First-principles data

Task: estimate the r2SCAN ΔSCF result for Ti(Mo)-H(i) in 2H-molybdenum disulfide (2H polytype, at the measured lattice, charge -1, atom: S with 1 H at 1.36 Å, 2 Mo at 2.38 Å and 1 Ti at 2.39 Å, 1.4 Å from the defect) (remark: such values missed their lab check, which had only other elements).
Answer: change in sulfur 2p binding energy from its perfect-crystal value 0.96 eV, initial-state S 2p binding-energy shift with respect to the pristine crystal 0.61 eV and screening contribution to the S 2p binding-energy shift with respect to the pristine crystal 0.35 eV

Task: estimate the PBEsol ΔSCF on r2SCAN geometries result for Ga on Si's site next to S on C's site in 4H-SiC (space group P63mc) (4H polytype, charge +1, on the Si site with 4 C at 1.89 to 1.90 Å and the C site with 4 Si at 1.89 Å, atom: S with 3 Si at 2.15 to 2.17 Å and 1 Ga at 2.27 Å, part of the defect) (remark: such values missed their lab check, which had only other elements).
Answer: S 2p XPS chemical shift vs. S on the C site (q = +2) -0.72 eV

Task: estimate the HSE06 ΔSCF on r2SCAN geometries result for a vacancy of Zn next to interstitial H in zinc-blende ZnS (space group F-43m) (charge -1, atom: S with 3 Zn at 2.26 to 2.27 Å, 2.2 Å from the defect) (remark: such values missed their lab check, which had only other elements).
Answer: change in sulfur 2p binding energy from its perfect-crystal value -1.19 eV

Q: What does PBEsol ΔSCF on r2SCAN geometries give for V(S)-V(W) in tungstenite (tungsten disulfide) (space group P63/mmc, hexagonal) (2H polytype, at the measured lattice, charge -2, atom: S with 2 W at 2.34 to 2.38 Å, 2.4 Å from the defect) (remark: such values missed their lab check, which had only other elements; the ground state's spin is unsure)?
A: The change in sulfur 2p binding energy from its perfect-crystal value is -2.01 eV.

Q: What does r2SCAN ΔSCF on HSE06+D3(BJ) geometries give for an S atom (bonded to 3 Mo at 2.38 to 2.40 Å; 2.2 Å from the defect's centre; 1.6 Å into the monolayer MoS2 from the interface) at an S vacancy with added 2 F (charge 0; 0.8 Å into the monolayer MoS2 from the interface) in a stack of a-SiO2/ML-MoS2 (remark: atoms' shifts narrowly missed their lab check; one small model of the interface)?
A: The S 2p BE shift with respect to the mean line of pristine 1L MoS2 is 0.06 eV.